Simulation summary

- monoclinic Te4O4SeS3 in Cm, #8: HSE06+D3 calculated bandgap energy 2.3 eV
- tetragonal MnCo2PdNi4 intermetallic in P-4m2, #115: PBEsol calculated bandgap energy 0.0 eV